When Be2Cm2GeO7 in #113 is calculated with DFT (r2SCAN), the electron effective mass for density of states calculations is 0.44 m_e, the 300 K effective density of conduction-band states NC is 7.4e+18 cm^-3, the gap to the next-higher conduction band in the same spin channel is 0.32 eV, the hole effective mass is 6.6 m_e, the hole DOS mass mdh is 5.9 m_e and the NV (300 K) is 3.6e+20 cm^-3. When Ba4Hf3S10 in #139 is calculated with r2SCAN+rVV10, the electron effective mass for density of states calculations is 0.71 m_e, the 300 K effective density of conduction-band states NC is 1.5e+19 cm^-3, the CB1–CB2 separation is 0.01 eV, the hole effective mass is 1.7 m_e, the hole DOS mass mdh is 2.8 m_e and the NV (300 K) is 1.2e+20 cm^-3.